DFT results

[PBEsol ΔSCF on r2SCAN+rVV10 geometries] (0001)-oriented AlN with three-quarters of a monolayer of fluorine atoms, referenced to the topmost aluminum layer, Cl atom (bonded to Al of the surface) of reacted AlMe2Cl (split into C2H6Al (on Al and F) and Cl (on Al)), coverage 1.00 per nm² (remark: its lab check passed, but had no case like this; the slab has an unscreened polarization field; the slab's own field lowers the top's lines by roughly 0.55 eV against the substrate's; other products may be lower): Cl 2p3/2 BE (vs. E_vac of the adsorbate-free surface, one-point calibration to experiment) = 204.66 eV
[DFT-r2SCAN] a-InGaZnO4, In atom (with a share of the trapped electrons; neighbours O at 2.15, 2.18, 2.25 and 2.29 Å; nearest metal In at 2.82 Å; 4.57 Å from the defect) at interstitial H (charge -1; as a hydroxyl; nearest metals In at 2.5 Å, In at 2.5 Å, In at 2.6 Å, Zn at 2.9 Å and Ga at 3.1 Å) (remark: such values missed their lab check, which had only other elements; a learned potential made the glass; metals trap two of the electrons, and in HSE06 such forms are almost never as stable as charge +1; includes a lasting rearrangement of the glass): C_Q (e²qQ/h) of ¹¹⁵In = -178 MHz, electric-field-gradient (EFG) asymmetry η = 0.34
[transition-state theory on r2SCAN+rVV10] a-Al2O3 (F coverage: 7.2 nm⁻²), RuO4 adsorbed, 1.11 nm² cell (remark: not checked against measurements; one patch of a glass that a learned potential made; the slab has a lower form): Arrhenius activation energy for molecular desorption (250 °C) = 0.83 eV, base-10 logarithm of the Arrhenius A factor for non-dissociative desorption in s⁻¹ at 250 °C = 16.0, log10 of the rate constant for non-dissociative desorption in s⁻¹ at 150 °C = 6.1, log10 of the rate constant for non-dissociative desorption in s⁻¹ at 250 °C = 8.0, log10 of the rate constant for non-dissociative desorption in s⁻¹ at 350 °C = 9.3, log10 of the rate constant for non-dissociative desorption in s⁻¹ at 450 °C = 10.2
[rev-vdW-DF2] formation of CH* and C* from CHC* on the Si-terminated (011) facet of RhSi in the MnP structure (axis convention b < a < c) (remark: this method missed its lab check): activation energy (Ea) relative to the adsorbed reactant state = 2.68 eV
[DFT-PBEsol] LaAlO3 with the perovskite structure, (001) film at -3% biaxial strain, space group I4/mcm, pseudocubic axes a ≤ b, single domain at 0 K and fixed strain (remark: not checked against measurements): relative permittivity normal to the film between −1 and +1 MV/cm = 30.2, out-of-plane ΔP at 1 MV/cm = 2.58 μC/cm2, volumetric energy storage density (ESD) at 1 MV/cm applied across the film thickness = 1.29 J/cm³
[DFT (LDA)] bilayer InSe (parallel, AbbA BccB → AbbA CaaC sliding), under a vertical pressure of 4 GPa, sites lettered from the bottom, anions in capitals (remark: not checked against measurements): cell parameter a (kept at the isolated-layer value) = 3.951 Å, change in the potential step ΔV = V(vacuum above) − V(vacuum below) = 46.8 mV, half the magnitude of the change in 2D out-of-plane polarization on switching = 0.207 pC/m, interlayer sliding barrier = 69.90 meV per unit cell, barrier height per unit area along the sliding path = 5.170 meV Å⁻², maximum interlayer shear stress = 1136 MPa
[DFT-PBEsol] perovskite-type SrTiO3 co-doped on the Ti sublattice with 1 Ga and 1 Nb per 8 formula units, lowest arrangement found, stress-free, space group P1, pseudocubic axes a ≤ b ≤ c (remark: the same calculation in PBEsol on the r2SCAN+rVV10 structure missed its lab check): ε∞ along a = 5.76, ε^∞_bb = 5.76, clamped-ion dielectric constant in the c direction = 5.86
[ωB97X-D3(BJ)] gaseous InMe(tBu)⁻, singlet, anion of: (tert-butyl)(methyl)indium: ZPE = 4.158 eV
[DFT-r2SCAN] amorphous In-Ga-O (In:Ga = 3:1) (remark: a learned potential made the glass): electronic dielectric constant ε∞ = 4.28, density = 6.51 g/cm³
[ωB97M(2)//PBE0-D3(BJ)] the gas-phase reaction BMe2(NHiPr) → BMe2(NH2) + propene (remark: not checked against measurements): ΔH‡_298K for a single step = 354.8 kJ mol⁻¹
[transition-state theory with Eckart tunneling on ωB97M-V//ωB97X-D3(BJ)] H + In(CH3)3 → H2 + In(CH2)(CH3)2 (abstraction, gas phase): base-10 logarithm of the high-pressure-limit probability of reaction per collision at 100 °C = -6.3, base-10 logarithm of the high-pressure-limit probability of reaction per collision at 200 °C = -5.5, base-10 logarithm of the high-pressure-limit probability of reaction per collision at 300 °C = -4.9, base-10 logarithm of the high-pressure-limit probability of reaction per collision at 400 °C = -4.4
[PW6B95-D3(BJ)//ωB97X-D3(BJ)] oxidative addition reaction Co(CO)2(NO) + H2O → CoH(OH)(CO)2(NO) in the gas phase (remark: the same calculation in ωB97M-V missed its lab check on activation energies; spin-contaminated): Δ‡H at 298 K (singlet PES, referenced to separated reactants) = 147.4 kJ mol⁻¹
[HISS] diamond-cubic Ge (space group Fd-3m), Bi on Ge's site next to a vacancy of Ge, net spin 1 μB at charge 0 and 2 μB at charge -1 (remark: the spin is unsure; such values missed their lab check): Franck–Condon relaxation energy in charge state 0 after a vertical transition from charge state -1 = 0.11 eV, Huang-Rhys parameter for charge state 0, from the relaxed geometry of charge state -1 = 11, effective harmonic phonon energy of the q = 0 potential energy curve in the 0/-1 configuration coordinate diagram = 10 meV, Franck–Condon relaxation energy in charge state -1 after a vertical transition from charge state 0 = 0.14 eV, Huang-Rhys parameter for charge state -1, from the relaxed geometry of charge state 0 = 12, effective harmonic phonon energy of the q = -1 potential energy curve in the 0/-1 configuration coordinate diagram = 11 meV
[PBE0-D3(BJ)] gas-phase reaction Ir(thd)(cod) → Ir(thd) + cod, cod: 1,5-cyclooctadiene, thd: 2,2,6,6-tetramethyl-3,5-heptanedionato: shortest Ir-C separation between the reactant's central atom and its leaving ligand = 2.080 Å, longest iridium-carbon distance to the departing ligand in the reactant = 2.093 Å, total Wiberg-Mayer bond order to the dissociating ligand = 2.37, q_Bader(LG), reactant (LG = leaving group) = -0.18 e, ΔE_elec for dissociation into unrelaxed fragments = 678 kJ mol⁻¹
[RPBE//r2SCAN+rVV10] α-cristobalite SiO2(101) with 4.9 single Si-OH groups per nm², reaction O-Sn(NMe2)3* + H2O → O-Sn(NMe2)2(OH)* + HNMe2 (co-reactant's ligand exchange; following O-H* + Sn(NMe2)4 → O-Sn(NMe2)3* + HNMe2; the grafted Sn is bonded to one O of the surface), 1.63 nm² cell (remark: r2SCAN+rVV10 missed its lab check on barriers; a barrierless path may exist; a lower path may exist): Ea (relative to the adsorbed state) = 0.48 eV, apparent activation energy (TS relative to the separated reactants) = 0.14 eV, reverse barrier from the adsorbed products = 0.35 eV, effective energy barrier including the desorption step (largest climb from any state to any later state) = 0.48 eV
[r2SCAN+rVV10] Pca2₁ ZrO2 with 6.25% La on cation sites, compensated by vacancies on 1.56% of O sites, (001) film at +1% biaxial strain, one quasi-random Zr30La2O63 cell (remark: not checked against measurements): calculated electronic band gap (counting any defect levels) = 3.8 eV